V₅CoIr₄ (P4/mmm)
functional: r2SCAN
bare Drude plasma energy: 5.13 eV
lowest bare plasma energy over all polarisations: 2.88 eV
lowest plasmon energy: 12.87 eV
opaque-surface solar absorptance α_sol: 38 %
visible transmittance T_vis at a film thickness of 10 nm: 12 %
width of the photon-energy range with hyperbolic dispersion: 0.00 eV

Rh₂SnSb (Pmn2₁)
functional: r2SCAN
reflectivity at 450 nm: 47 %
reflectivity at 550 nm: 52 %
reflectivity at 633 nm: 54 %
reflectivity at 650 nm: 54 %